DFT results

When F on O's site next to F on O's site in cubic Y2O3 [Ia-3] (charge -1, spin 1/2, about C1 symmetry, nucleus: Y with 6 O at 2.25 to 2.37 Å, 3.65 Å from the atom with the most spin) is calculated with DD-PBE0 on HSE06 geometries, the net spin on the atom (in its Voronoi cell) is 0.132 electrons.